With r2SCAN, we obtain for Mg3AuAg2Y3 in Amm2 a mean distance from Au to its 6 nearest neighbours of 2.863 Å.